Simulation summary

Formula; Space group; Method; Resistivity ρ at 300 K [μΩ cm]
EuTl₃; Pm3̄m; GGA-PBEsol; 18.0
C14 MgCo₂; P6₃/mmc; GGA-PBEsol; 16.0
CsCl-type GdCd; -; GGA-PBEsol; 33.0